Relaxed structures from a DFT study of the reaction SiH3Cl* → SiH3* + Cl* on Ru/Si-terminated CsCl-type RuSi(110) precovered with 12.3 F per nm²

They can include metastable forms and reference structures, such as a clean host or a free molecule. Learned potentials proposed many of the starting structures, and made any amorphous part.

A slab (F12Ru32Si32), relaxed in rev-vdW-DF2 with the first 32 atoms held:
76
Lattice="10.1525 0 0 -3.3842 9.5719 0 0 0 22.5" pbc="T T F"
Ru 0.846 1.196 6
Si 3.384 1.196 6
Ru 5.922 1.196 6
Si 8.46 1.196 6
Si 0 3.59 6
Ru 2.538 3.59 6
Si 5.076 3.59 6
Ru 7.614 3.59 6
Ru -0.846 5.982 6
Si 1.692 5.982 6
Ru 4.23 5.982 6
Si 6.768 5.982 6
Si -1.692 8.375 6
Ru 0.846 8.375 6
Si 3.384 8.375 6
Ru 5.922 8.375 6
Si 0 0 8.072
Ru 2.538 0 8.072
Si 5.076 0 8.072
Ru 7.614 0 8.072
Ru -0.846 2.393 8.072
Si 1.692 2.393 8.072
Ru 4.23 2.393 8.072
Si 6.768 2.393 8.072
Si -1.692 4.786 8.072
Ru 0.846 4.786 8.072
Si 3.384 4.786 8.072
Ru 5.922 4.786 8.072
Ru -2.538 7.179 8.072
Si 0 7.179 8.072
Ru 2.538 7.179 8.072
Si 5.076 7.179 8.072
Ru 5.94 8.365 9.948
Ru 0.857 1.196 10.006
Ru 2.545 3.592 10.017
Ru 4.225 5.995 9.973
Ru 0.887 8.452 10.021
Si 8.502 1.112 10.126
Si 5.055 3.619 10.123
Ru 7.598 3.601 10.057
Ru -0.823 6.061 10.08
Si 0.024 3.605 10.177
Si 1.704 5.947 10.189
Si 3.408 8.335 10.162
Si -1.711 8.402 10.187
Si 3.302 1.199 10.266
Ru 5.977 1.231 10.259
Si 6.763 5.952 10.251
Ru -0.711 2.334 12.052
Ru 4.14 2.39 12.14
Ru 0.823 4.718 12.096
Ru 5.591 4.864 12.056
Ru 2.529 7.136 12.074
Ru 7.355 7.345 12.069
Ru -0.762 9.43 12.148
Ru 4.428 9.382 12.068
Si 7.141 2.259 12.167
Si 1.764 9.491 12.301
Si -0.156 7.003 12.389
Si 3.189 4.606 12.749
Si 0.093 0.116 12.761
Si 4.945 7.054 12.795
F 6.226 2.586 13.523
F 2.161 9.541 13.908
F 7.878 4.666 14.022
F -0.533 6.978 13.983
Si -1.092 3.546 14.059
Si 3.086 1.822 14.221
F 0.223 4.512 14.323
F 2.812 0.192 14.405
F 3.136 4.807 14.37
F 4.843 7.123 14.412
F -3.294 9.548 14.378
F 1.655 2.38 14.661
F 4.085 2.144 15.414
F 8.848 2.787 15.436
